HfZr2NbO8 (P-4m2) by PBEsol → volume per atom 10.8 A^3/atom
hcp Rh (P63/mmc), +2.4% uniaxial strain along [11-20], other dimensions held by GFN1-xTB (tight binding) → strain-induced change in total energy 7.451 meV per atom, uniaxial stress (+ tensile, − compressive) 5.857 GPa